Computed values

Pt4Pd6LiAu [I4/mmm]
functional: PBEsol
c33: 248.1 GPa
c44: 84.43 GPa
polycrystalline Poisson's ratio ν (Hill average): 0.357
longitudinal wave velocity of the polycrystalline aggregate: 4.315 km/s
speed of sound (shear waves, polycrystal): 2.033 km/s
Θ_D (elastic): 278.1 K

BaAg2SiTe3Se [Cm]
functional: r2SCAN
formation enthalpy: -0.7 eV/atom

ScAl3N4 [P3m1]
functional: r2SCAN
average volume per atom: 11 A^3/atom

Mg5TiAl2 [C222]
functional: r2SCAN
volumetric mass density: 2.343 g/cc
mean nearest-neighbour (NN) spacing: 2.967 Å
unit-cell edge length a: 6.110 Å
length of lattice vector b: 8.459 Å
unit cell dimension c: 6.125 Å
mean separation ⟨d⟩ between titanium and its 12 closest neighbors: 3.015 Å